CsRh$_2$As$_2$ (I4/mmm, #139), r²SCAN geometry
functional: r2SCAN with spin–orbit coupling
mean Fermi velocity: 5.93 ×10⁵ m/s

reaction InH$_2$(NH$_2$)(g) + e⁻ → InH$_2$(g) + NH$_2$⁺(g) + 2e⁻
functional: B2GP-PLYP-D3(BJ)//ωB97X-D3(BJ)
remark: not checked against measurements
thermochemical threshold energy at 0 K: 14.36 eV

amorphous InGaZnO$_4$, O atom (bonded to 1 In and 2 Ga; 2.40 Å from the defect) at interstitial H (charge -1; as a hydroxyl; nearest metals Ga at 2.5 Å, Ga at 2.5 Å, Ga at 2.8 Å, Ga at 2.9 Å and In at 3.0 Å)
functional: LAK on r2SCAN geometries
remark: such values missed their lab check; a learned potential made the glass; metals trap two of the electrons, and in HSE06 such forms are almost never as stable as charge +1; includes a lasting rearrangement of the glass
quadrupole coupling C_Q of ¹⁷O: 5.79 MHz

Te vacancy filled by CO in a freestanding 2H-MoTe$_2$ monolayer
functional: r2SCAN+rVV10 with spin–orbit coupling
remark: such values missed their lab check
transition level above valence band (-1/-2): 1.41 eV
transition level below conduction band (-1/-2): -0.37 eV
transition level relative to the vacuum level (-1/-2): -3.53 eV

gaseous HC3N, name: cyanoacetylene
functional: binary-encounter-Bethe (BEB) theory on Hartree-Fock orbitals with an ωB97M-V threshold
peak total electron-impact ionization cross section: 6.56 Å²

one H atom captured in an O vacancy in a-InGaZnO_x (In:Ga:Zn = 2:1:2), site average
functional: r²SCAN
remark: a learned potential made the glass; not checked against measurements; in r2SCAN it would probably ionise first at some sites
lowest single-hop barrier (charge +1, from H on metal to a hydroxyl): 1.23 eV

the gas-phase silylation Si(CH3)3(N(CH3)2) + Si2H6 → CH3N(CH3)Si(CH3)2SiH3 + SiH3CH3
functional: ωB97X-D3(BJ)
Si-C distance (reacting bond in the first reactant): 1.87 Å
Si-C Mayer bond order (reacting bond in the first reactant): 1.13
Hirshfeld charge on the Si in the first reactant: 0.41 e
Si-Si distance (reacting bond in the second reactant): 2.33 Å
Si-Si Mayer bond order (reacting bond in the second reactant): 0.95
Hirshfeld charge on the Si at the reaction site in the second reactant: 0.2 e

wz-GaN with a cation-site B concentration of 16.7%, (0001) epitaxial film, +3% biaxial strain, alloy modeled by one Ga$_{40}$B$_8$N$_{48}$ SQS
functional: r2SCAN+rVV10
remark: not checked against measurements
longitudinal sound speed along c at open circuit: 8.37 km/s